Simulation summary

amorphous SiO2 network averaging 1/6 OH group per Si atom (model stoichiometry Si36O75H6), reaction Si-OH + CH3OH → Si-OCH3 + H2O of one molecule with one Si-OH bond, mean over 3 typical bonds / r²SCAN+rVV10 (remark: this method missed its lab check on reaction energies; the glass is a bond-switching model) / energy change on reaction (starting from the free gas and the empty glass, by-product lost to the gas phase, negative if energetically favoured) 0.10 eV